Computed values

Ta3W5 (Cmmm) by r²SCAN -> lattice constant a 6.423 Å, lattice constant b 9.067 Å, lattice constant c 4.541 Å, density 18.36 g/cm³, mean distance to the nearest neighbour 2.772 Å